Relaxed structures from a DFT study of Al on Zn's site next to Li on Zn's site in ZnO (P63mc)

They can include metastable forms and reference structures, such as a clean host or a free molecule. Learned potentials proposed many of the starting structures, and made any amorphous part.

A periodic cell (AlLiO70Zn68), relaxed in HSE06:
140
Lattice="0 11.2562 -5.221 8.1234 -8.4421 -5.221 -8.1234 -8.4421 -5.221" pbc="T T T"
O 0 -9.37 -13.688
O 0.001 -3.761 -13.689
Zn -0.015 -7.506 -13.063
Zn 1.62 -4.682 -13.069
Zn -0.004 -1.875 -13.057
Zn 3.245 -1.879 -13.063
Zn -3.275 -1.842 -13.065
Zn -1.636 -4.682 -13.048
O 0.012 -13.159 -11.07
O -1.623 -10.321 -11.072
O 1.621 -10.316 -11.073
O -3.247 -7.51 -11.064
O 0.008 -7.495 -11.093
O 3.235 -7.492 -11.108
O -1.628 -4.685 -11.066
O 1.622 -4.704 -11.099
O -3.264 -1.851 -11.062
O 0 -1.88 -11.071
O 3.25 -1.878 -11.078
O -1.648 0.939 -11.065
O 1.627 0.94 -11.071
O 4.9 0.94 -11.073
O -5.026 1.027 -10.954
Zn 3.245 -3.755 -10.453
Zn -4.888 -0.903 -10.477
Zn -3.282 1.869 -10.478
Zn -0.009 -15.021 -10.447
Zn -1.623 -12.198 -10.446
Zn 1.62 -12.189 -10.444
Zn -0.01 -9.377 -10.442
Zn -1.63 -6.567 -10.44
Zn 1.623 -6.566 -10.429
Zn 0.001 -3.754 -10.442
Zn -3.254 -3.734 -10.446
Zn -1.624 -0.937 -10.444
Zn 1.623 -0.937 -10.446
Zn 4.869 -0.939 -10.446
Al -6.488 1.869 -10.446
Zn -0.011 1.871 -10.447
Zn 3.255 1.874 -10.443
Zn 6.502 1.889 -10.443
O -6.516 1.883 -8.636
O -1.615 -12.201 -8.463
O 1.624 -12.196 -8.461
O 0 -9.38 -8.46
O 3.251 -9.377 -8.467
O -1.624 -6.56 -8.458
O 1.625 -6.565 -8.455
O 4.872 -6.567 -8.47
O 0.005 -3.752 -8.46
O 3.246 -3.756 -8.474
O -6.501 -3.747 -8.46
O -3.251 -3.746 -8.455
O 6.499 -3.749 -8.462
O -4.881 -0.933 -8.47
O -1.622 -0.938 -8.455
O 1.626 -0.937 -8.465
O 4.875 -0.936 -8.467
O -3.253 1.878 -8.471
O -0.001 1.874 -8.458
O 3.253 1.877 -8.458
O 6.5 1.879 -8.464
O -4.881 4.679 -8.47
O -1.625 4.692 -8.459
O 1.621 4.69 -8.45
O 4.877 4.695 -8.454
O -3.25 -9.382 -8.443
O -4.882 -6.563 -8.437
Li -4.882 -10.312 -7.868
Zn -3.252 -7.543 -7.851
Zn -4.868 0.936 -7.868
Zn -1.661 -10.312 -7.848
Zn 1.62 -10.315 -7.838
Zn 4.873 -10.322 -7.844
Zn -0.007 -7.507 -7.83
Zn 3.25 -7.503 -7.828
Zn -4.875 -4.688 -7.841
Zn -1.623 -4.689 -7.834
Zn 1.629 -4.685 -7.816
Zn 4.869 -4.687 -7.833
Zn -6.499 -1.876 -7.839
Zn -3.252 -1.869 -7.839
Zn 0.006 -1.874 -7.825
Zn 3.249 -1.879 -7.832
Zn 6.492 -1.874 -7.829
Zn -1.625 0.939 -7.835
Zn 1.627 0.936 -7.826
Zn 4.869 0.933 -7.822
Zn -3.243 3.75 -7.843
Zn 0.003 3.751 -7.832
Zn 3.25 3.758 -7.833
Zn -1.625 6.568 -7.841
Zn 1.656 6.591 -7.849
O 6.5 -7.507 -5.854
O 4.875 -4.688 -5.853
O 3.254 -1.879 -5.866
O -3.247 3.759 -5.857
O -6.503 -7.678 -5.78
O -3.253 -7.504 -5.849
O 0.002 -7.506 -5.845
O 3.254 -7.506 -5.845
O -4.891 -4.715 -5.846
O -1.625 -4.688 -5.844
O 1.628 -4.688 -5.838
O -3.254 -1.875 -5.846
O 0.004 -1.877 -5.842
O -1.627 0.935 -5.841
O 1.628 0.935 -5.842
O -0.003 3.748 -5.841
O 3.252 3.751 -5.842
O -1.611 6.591 -5.848
O 1.62 6.571 -5.847
O 0.146 9.471 -5.78
Zn -4.865 -6.581 -5.231
Zn -1.624 -6.568 -5.229
Zn 1.627 -6.563 -5.214
Zn 4.87 -6.554 -5.217
Zn -3.257 -3.757 -5.232
Zn 0.005 -3.75 -5.212
Zn 3.254 -3.732 -5.168
Zn 1.648 -0.951 -5.184
Zn 4.859 -0.953 -5.169
Zn -4.878 -0.929 -5.234
Zn -1.617 -0.945 -5.216
Zn -3.254 1.879 -5.236
Zn 0.007 1.868 -5.214
Zn 3.252 1.871 -5.214
Zn -1.622 4.7 -5.227
Zn 1.626 4.692 -5.231
Zn 0.015 7.504 -5.226
O -3.257 -3.757 -3.244
O -0.007 -3.743 -3.216
O 3.25 -3.747 -3.221
O -1.614 -0.95 -3.217
O 1.628 -0.939 -3.231
O 0.014 1.87 -3.215
Zn 0.05 -1.863 -2.639
Zn -1.626 0.937 -2.625
Zn 1.64 0.889 -2.64
Zn 0 3.752 -2.62

A periodic cell (AlLiO70Zn68), relaxed in DD-r2SCAN (23.1% exact exchange):
140
Lattice="0 11.1744 -5.1763 8.0644 -8.3808 -5.1763 -8.0644 -8.3808 -5.1763" pbc="T T T"
O -0.001 -9.301 -13.571
O 0.002 -3.736 -13.573
Zn -0.012 -7.45 -12.951
Zn 1.609 -4.653 -12.957
Zn 3.221 -1.869 -12.954
Zn -3.247 -1.829 -12.953
Zn -1.622 -4.649 -12.938
Zn -0.002 -1.865 -12.947
O 0.012 -13.062 -10.976
O -1.612 -10.246 -10.976
O 1.609 -10.239 -10.98
O -3.223 -7.458 -10.966
O 0.009 -7.441 -10.996
O 3.211 -7.437 -11.013
O -1.614 -4.654 -10.97
O 1.611 -4.672 -11.003
O 0.003 -1.87 -10.976
O 3.225 -1.867 -10.984
O -3.236 -1.841 -10.965
O -1.631 0.929 -10.969
O 1.617 0.932 -10.976
O 4.863 0.932 -10.978
O -4.987 1.018 -10.865
Zn -0.007 -14.91 -10.362
Zn -1.611 -12.109 -10.358
Zn 1.608 -12.098 -10.358
Zn -0.01 -9.309 -10.354
Zn -1.617 -6.521 -10.35
Zn -3.228 -3.709 -10.358
Zn 0.003 -3.73 -10.352
Zn 3.221 -3.73 -10.366
Zn -4.849 -0.898 -10.393
Zn -1.608 -0.933 -10.354
Zn 1.612 -0.931 -10.358
Zn 4.832 -0.933 -10.359
Al -6.441 1.855 -10.362
Zn -3.255 1.853 -10.394
Zn -0.008 1.856 -10.357
Zn 3.232 1.859 -10.353
Zn 6.454 1.872 -10.357
Zn 1.612 -6.519 -10.337
O -6.468 1.868 -8.562
O -1.6 -12.114 -8.39
O 1.613 -12.108 -8.389
O -3.226 -9.316 -8.366
O 0 -9.313 -8.386
O 3.226 -9.308 -8.394
O -4.846 -6.514 -8.363
O -1.612 -6.513 -8.383
O 1.613 -6.518 -8.379
O 4.837 -6.519 -8.397
O -6.454 -3.72 -8.388
O -3.225 -3.719 -8.381
O 0.007 -3.725 -8.385
O 3.222 -3.729 -8.402
O 6.451 -3.722 -8.389
O -4.845 -0.926 -8.401
O -1.608 -0.932 -8.38
O 1.615 -0.93 -8.392
O 4.84 -0.929 -8.396
O -3.229 1.862 -8.401
O 0.001 1.859 -8.383
O 3.23 1.862 -8.384
O 6.454 1.865 -8.392
O -4.846 4.643 -8.399
O -1.612 4.656 -8.385
O 1.61 4.656 -8.375
O 4.843 4.661 -8.379
Li -4.845 -10.238 -7.792
Zn -1.647 -10.241 -7.781
Zn 1.609 -10.241 -7.772
Zn 4.836 -10.248 -7.779
Zn -3.229 -7.487 -7.783
Zn -0.007 -7.454 -7.762
Zn 3.227 -7.449 -7.76
Zn -4.839 -4.651 -7.775
Zn -1.61 -4.655 -7.766
Zn 4.833 -4.653 -7.767
Zn -6.452 -1.861 -7.776
Zn -3.228 -1.854 -7.774
Zn 0.008 -1.861 -7.757
Zn 3.227 -1.866 -7.769
Zn 6.445 -1.859 -7.763
Zn -4.835 0.93 -7.802
Zn -1.613 0.932 -7.769
Zn 1.616 0.927 -7.758
Zn 4.835 0.925 -7.755
Zn -3.22 3.72 -7.78
Zn 0.003 3.723 -7.765
Zn 3.227 3.73 -7.765
Zn -1.616 6.518 -7.775
Zn 1.643 6.543 -7.781
Zn 1.618 -4.652 -7.747
O 0.004 -7.453 -5.792
O 3.232 -7.453 -5.792
O 6.453 -7.453 -5.803
O -3.229 -7.449 -5.797
O -4.856 -4.679 -5.796
O -1.613 -4.654 -5.791
O 1.619 -4.654 -5.784
O 4.839 -4.654 -5.802
O -3.23 -1.861 -5.796
O 0.006 -1.864 -5.789
O 3.231 -1.866 -5.817
O -1.615 0.928 -5.79
O 1.617 0.926 -5.789
O -3.224 3.73 -5.808
O -0.003 3.72 -5.789
O 3.23 3.722 -5.79
O -1.601 6.542 -5.798
O 1.608 6.523 -5.795
O -6.456 -7.619 -5.732
O 0.141 9.4 -5.731
Zn -4.832 -6.532 -5.19
Zn -1.611 -6.522 -5.185
Zn 1.617 -6.516 -5.169
Zn 4.836 -6.506 -5.172
Zn -3.234 -3.73 -5.19
Zn 0.006 -3.724 -5.166
Zn -4.843 -0.921 -5.191
Zn -1.605 -0.939 -5.172
Zn -3.231 1.865 -5.192
Zn 0.007 1.853 -5.169
Zn 3.23 1.856 -5.168
Zn -1.612 4.665 -5.185
Zn 1.615 4.657 -5.188
Zn 0.012 7.451 -5.185
Zn 3.232 -3.703 -5.122
Zn 1.638 -0.946 -5.137
Zn 4.823 -0.949 -5.124
O -3.234 -3.731 -3.216
O -0.008 -3.719 -3.186
O 3.228 -3.719 -3.187
O -1.603 -0.944 -3.188
O 1.616 -0.933 -3.198
O 0.014 1.856 -3.186
Zn 0.047 -1.853 -2.615
Zn -1.615 0.929 -2.604
Zn 1.63 0.886 -2.616
Zn 0 3.726 -2.6
